| compound | space group | case | functional | remark | result |
|---|---|---|---|---|---|
| Mo2SSeTe2 | C2/m | - | mBEEF | doubtful | electron effective mass 0.66 m₀ |
| (11-20) PtKF<sub>6</sub> surface | R-3m, no. 166 | d<sub>slab</sub> = 7.6 Å | SOGGA | doubtful: it includes the strain energy of another functional's geometry | surface energy σ 0.08 J/m^2 |
| Ga3Al3P4As2 | P-4m2 | Sn substituting for Ga (next to 4 As), 1 in 12 | DFT (PBEsol) | - | substitutional energy 1.43 eV |
| ZnAu<sub>3</sub>Y<sub>4</sub> | P4/mmm, no. 123 | tin incorporated on the zinc sublattice, sublattice concentration 1/4 | r2SCAN+rVV10 | - | density of electronic states g(E) within roughly 0.4 eV on either side of the Fermi level 0.599 states/eV per atom |
| (100) NiV<sub>8</sub> surface | I4/mmm, no. 139 | d<sub>slab</sub> = 8.7 Å | DFT (PBEsol) | doubtful: the cells may be in different spin or electronic states, so their differences needn't come from the stated change | work function 3.90 eV |
| PdIn2 | Fddd | (010) surface, 12.3 Å film | vdW-DF-cx | doubtful: it includes the strain energy of another functional's geometry | surface energy σ 1.05 J/m^2 |
| ZnPb3Si2 | Pn-3m | - | DFT (r2SCAN) | doubtful: the cell and its end members may not have kept one structure | ΔH<sub>mix</sub> relative to Zn<sub>2</sub>Si (Fm-3m) and Pb<sub>2</sub>Si (Fm-3m) 151.3 meV/atom |
| Pd<sub>26</sub>Ta<sub>9</sub>Si | I4/mmm, no. 139 | - | DFT (PBEsol) | - | density of electronic states g(E) within roughly 0.4 eV on either side of the Fermi level 0.402 states/eV per atom |
| TaNbWSi6 | Fmm2 | (100) surface, 9.2 Å film | hybrid DFT (HSE06) | - | work function 4.04 eV |
| Ga<sub>7</sub>CuBa<sub>2</sub> | P4mm, no. 99 | neutral gallium vacancy (site 3 of 5), 30-atom cell, chemical potentials of the pure elements | DFT (r2SCAN) | doubtful | defect formation energy 1.46 eV |
| CdBaOS | - | film with its surfaces parallel to the (11-20) planes, approximately 8 Å thick, indexed in the unit cell of the ordered structure | DFT (PBEsol) | - | conduction band minimum below the vacuum level 2.52 eV |
| Pt<sub>5</sub>S<sub>2</sub>Se<sub>6</sub>Te<sub>2</sub> | Cm, no. 8 | neutral tellurium vacancy (site 1 of 2), 30-atom host supercell | r2SCAN+D3(BJ) | - | density of electronic states g(E) within roughly 0.4 eV on either side of the Fermi level 0.298 states/eV per atom |
| (110) CaSr<sub>2</sub> surface | I4/mmm, no. 139 | d<sub>slab</sub> = 14.5 Å | DFT (r2SCAN) | - | surface energy σ 0.39 J/m^2 |
| PtAgCu5Al | R3m | Mg substituting for Ag, 1 in 4 | MACE-MPA-0 (machine-learned potential) | - | substitutional energy -1.19 eV |
| CoThSb | F-43m, no. 216 | rhodium incorporated on the cobalt sublattice, sublattice concentration 1/8 | PET-OMat-S (machine-learned potential) | - | substitutional energy -0.90 eV |
| BaMg2Au3 | P4/mmm | - | PET-OMat-S (machine-learned potential) | - | G<sub>H</sub> 20.15 GPa; Young's modulus (Voigt–Reuss–Hill average) 53.68 GPa; C11 63.07 GPa; C12 39.42 GPa; C13 46.33 GPa; C33 108.9 GPa |
| Zr4As3 | I-43d | - | hybrid DFT (HSE06) | - | density of electronic states g(E) within roughly 0.4 eV on either side of the Fermi level 0.487 states/eV per atom |
| Ta<sub>2</sub>BaNaO<sub>6</sub> | Cmmm, no. 65 | neutral tantalum vacancy, 30-atom host supercell | vdW-DF3-opt1 | - | density of electronic states g(E) within roughly 0.4 eV on either side of the Fermi level 0.602 states/eV per atom |
| Ag<sub>5</sub>Pt | P-62m, no. 189 | - | DFT (PBEsol) | without LO-TO splitting | top zone-centre optical mode 183 cm⁻¹ |
| Cu<sub>2</sub>CaO<sub>3</sub> | Pmmn, no. 59 | germanium incorporated on the copper sublattice, sublattice concentration 1/16 | DFT (r2SCAN) | - | lattice parameter along the a axis 4.236 angstrom; unit-cell edge length b 9.832 angstrom; lattice parameter c 3.569 angstrom; average nearest-neighbor distance at the 4-coordinate dopant site 1.846 angstrom; relative change in mean atomic volume 1.476 % |
| SnRuCa | - | film with its surfaces parallel to the (100) planes, approximately 9 Å thick, indexed in the unit cell of the ordered structure | rev-vdW-DF2 | - | density of electronic states g(E) within roughly 0.2 eV on either side of the Fermi level 0.694 states/eV per atom |
| YTe2 | P4/nmm | neutral N interstitial, 24-atom cell, Y-rich | hybrid DFT (HSE06) | doubtful: it includes the strain energy of another functional's geometry | defect formation energy 4.09 eV |
| (001) InY<sub>2</sub>N surface | Cmcm, no. 63 | d<sub>slab</sub> = 4.8 Å | TM | - | work function 2.99 eV |
| (11-20) NbCrCN surface | R3m, no. 160 | d<sub>slab</sub> = 4.6 Å | DFT (PBEsol) | - | work function 4.21 eV |
| chalcopyrite CdGeAs<sub>2</sub> | - | chromium incorporated on the germanium sublattice, x_Cr = 25% | PBEsol+DMFT | - | largest screened d-shell local moment in the paramagnetic phase 2.688 μ_B; max. d-shell μ<sub>inst</sub> 3.084 μ_B |
| CrAl12 | Im-3 | (001) surface, 7.5 Å film | DFT (PBEsol) | - | magnetization M 0.06 μ_B/atom |
| Cr<sub>2</sub>Ta | Fd-3m, no. 227 | lithium incorporated on the chromium sublattice, sublattice concentration 1/16 | DFT (r2SCAN) | - | lattice parameter along the a axis 6.889 angstrom; average nearest-neighbor distance at the 6-coordinate dopant site 2.469 angstrom; relative change in mean atomic volume -0.192 % |
| Co<sub>5</sub>B<sub>2</sub>Si | Fmmm, no. 69 | neutral antisite boron on the cobalt sublattice (4-fold site), 32-atom host supercell | DFT (LDA) | - | density of electronic states g(E) within roughly 0.4 eV on either side of the Fermi level 1.005 states/eV per atom; spin polarization around the Fermi energy -4.98 %; net μ<sub>spin</sub> per cell 1.637 μ_B; largest atomic spin magnetic moment 0.324 μ_B |
| SrAgAuSiTe3Se | P1 | - | PBE0 | doubtful: it includes the strain energy of another functional's geometry | ΔH<sub>mix</sub> relative to SrAg<sub>2</sub>SiTe<sub>3</sub>Se (P1) and SrAu<sub>2</sub>SiTe<sub>3</sub>Se (P1) -0.543 meV/atom |
| InSbGeTe4 | R3m | neutral Sb-on-Te antisite (next to 3 Ge and 3 Sb), 28-atom cell, from the pure elements | DFT (LDA) | doubtful: it includes the strain energy of another functional's geometry | defect formation energy 0.73 eV |
| SnGe<sub>5</sub> | Cm, no. 8 | indium incorporated on the tin sublattice, sublattice concentration 1/6 | MS0 | doubtful: it includes the strain energy of another functional's geometry | substitutional energy 0.29 eV |
| MgHf4N5 | I4/m | neutral H interstitial, 30-atom cell | revTPSS | - | density of electronic states g(E) within roughly 0.4 eV on either side of the Fermi level 0.197 states/eV per atom |